DFT results

At the MACE-MPA-0 (machine-learned potential) level, orthorhombic Sc<sub>2</sub>PbTiO<sub>6</sub> (space group Pmn2<sub>1</sub>, No. 31) shows a volume of 12 Å³ per atom.

According to PBE, tetragonal CsBaClI<sub>2</sub> (space group P4/mmm, No. 123) (in the unit cell of CsPbClI<sub>2</sub>) has a mean distance to the nearest neighbour of 3.287 Å and a mean distance from the Ba site to its 6 nearest neighbours of 3.098 Å.